DFT results

With HSE06, we obtain for the F–vacancy complex (F<sub>O</sub>–V<sub>O</sub>) in hafnium(IV) oxide (space group Pca2<sub>1</sub>) (charge 0, spin 1/2, on the O site with 3 Hf at a mean 2.10 Å and the O site with 4 Hf at a mean 2.18 Å, about C1 symmetry, nucleus: Hf with 6 O at 2.03 to 2.23 Å, 3.35 Å from the atom with the most spin) (remark: hardly checked against measurements for such a metal; the electron may be partly the host's own; the orbital term is left out, and may be large; the isotropic part lacks core polarization) an isotropic component of the ¹⁷⁷Hf hyperfine tensor of 68.2 MHz and a ¹⁷⁷Hf anisotropic hyperfine parameter b (A∥ = a + 2b) of 5.96 MHz.